harmonic transition-state theory on optB88-vdW//rev-vdW-DF2 gives CH$_{2}$N(a) → CH$_{2}$(a) + N(a) on the Ru(10-15) facet (remark: the same calculation in rev-vdW-DF2 missed its lab check on barriers) a lg(k$_{fwd}$/s⁻¹) at 200 °C of 4.3, a lg(k$_{fwd}$/s⁻¹) at 300 °C of 5.9, a lg(k$_{fwd}$/s⁻¹) at 400 °C of 7.0 and a log10 k$_{b}$ (s⁻¹ per site, unit coverages) at 300 °C of 2.5. harmonic transition-state theory on r2SCAN+rVV10//rev-vdW-DF2 predicts that BH$_{3}$* + Br* → BH$_{2}$* + HBr* on Mo(111) (remark: the same calculation in rev-vdW-DF2 missed its lab check on barriers; only an estimate, as no saddle converged) has a log₁₀(k$_{1}$/s⁻¹), forward step, per site with θ = 1 for each adsorbed reactant, T = 200 °C of -12.4, a log₁₀(k$_{1}$/s⁻¹), forward step, per site with θ = 1 for each adsorbed reactant, T = 300 °C of -7.9, a log₁₀(k$_{1}$/s⁻¹), forward step, per site with θ = 1 for each adsorbed reactant, T = 400 °C of -4.7 and a log10 k$_{b}$ (s⁻¹ per site, unit coverages) at 300 °C of 12.7.